- trigonal Ti$_{2}$NbCN$_{2}$ (space group P-3m1, trigonal), Ta-for-Nb substitution, 25% Ta doping: GGA-PBE density of states within about 0.4 eV of the Fermi level 0.375 states/eV per atom